## ordered CsK1.5Na0.5H2F (space group No. 5)
LDA results
theoretical minimum direct band gap: 2.820 eV

## ordered Cs0.5K0.5HS (space group No. 6), +1% biaxial strain in the (100) plane
r2SCAN results
remark: without LO-TO splitting
highest-frequency Γ mode without LO–TO splitting: 2659 cm⁻¹

## TiPdAl (space group P63/mmc), -1% biaxial strain in the (0001) plane
r2SCAN+SOC results
atomic volume: 15.1 Å³ per atom

## Te4AsP3Se2 (space group No. 8)
rVV10 results
remark: doubtful: the gap is so narrow that the bands may be crossed or inverted
theoretical Eg: 0.09 eV